Within DFT-r2SCAN, KTlAu$_2$I$_4$ [I222, #23] is found to have an atomic volume of 39.5 Å³/atom.